DFT results

MACE-MPA-0 (machine-learned potential) gives Nb<sub>2</sub>SbAu<sub>9</sub> [P-3m1] (remark: doubtful: it relaxed to a cell whose proportions differ from the given one's by over 8%) a bulk modulus B<sub>0</sub> of 131 GPa. optB86b-vdW gives NiV [P4/mmm] a bulk modulus B<sub>0</sub> of 216 GPa. SevenNet-0 (machine-learned potential) predicts that Ba2FeAuN [P4/mmm] has a bulk modulus B<sub>0</sub> of 32 GPa. MACE-MPA-0+D3(BJ) (machine-learned potential) gives In<sub>2</sub>TlCs<sub>3</sub>O<sub>6</sub> [C2/m] a bulk modulus B<sub>0</sub> of 81 GPa. DFT (PBEsol) gives InSrSiH [P3m1] a bulk modulus B<sub>0</sub> of 48 GPa. r2SCAN meta-GGA predicts that MnRuCoAl [F-43m] has a bulk modulus B<sub>0</sub> of 201 GPa. MACE-MPA-0 (machine-learned potential) predicts that Hf<sub>3</sub>MgO<sub>4</sub> [Pm-3m] has a bulk modulus B<sub>0</sub> of 325 GPa. DFT (PBEsol) predicts that AlAgSiS<sub>4</sub> [I-4] has a bulk modulus B<sub>0</sub> of 42 GPa.